Computed values

CdMg$_{7}$S$_{6}$Se$_{2}$ (P3m1), +2% (0001) biaxial strain by DFT-HSE06 => conduction-band effective mass 0.27 m_0
C$_{23}$H$_{12}$F$_{3}$NO$_{6}$S$_{4}$ (P$\bar{1}$), at p = 2 GPa by rVV10 => conduction-band effective mass 4.14 m_0
ordered MgS$_{0.25}$Se$_{0.75}$ (Amm2) by DFT-r2SCAN => conduction-band effective mass 0.24 m_0
MgPb$_{4}$S$_{3}$Se$_{2}$ (I4mm) by DFT-PBEsol => conduction-band effective mass 0.25 m_0
Li2Ti7Nb6O30 (P3), -4.5% uniaxial strain along [1-100] by DFT-HSE06 => conduction-band effective mass 3.03 m_0
C18H10O4 (P-1) by DFT-PBEsol (remark: doubtful) => conduction-band effective mass 1.48 m_0
C$_{6}$Cl$_{4}$O$_{2}$ (P2$_{1}$/c), (001) plane strained biaxially by +1.5%, remaining dimensions unchanged by r²SCAN+D3(BJ) (remark: doubtful) => conduction-band effective mass 4.06 m_0
wolframite InO$_{4}$Ta, +0.5% (001) biaxial strain by DFT-r2SCAN => conduction-band effective mass 1.04 m_0
Al$_{4}$AsGa$_{2}$P$_{5}$ (Cm), +1% (001) biaxial strain by DFT (LDA) => conduction-band effective mass 0.35 m_0
CoH$_{6}$KPb (Cm) by DFT-r2SCAN (remark: doubtful) => conduction-band effective mass 0.87 m_0
B$_{3}$Ga$_{2}$InN$_{6}$ (P$\bar{6}$2m) by SCAN (remark: doubtful: the result may owe much to the strain of another method's geometry) => conduction-band effective mass 0.31 m_0
B8 BeSe, at p = 8 GPa by GLLB-SC => conduction-band effective mass 0.40 m_0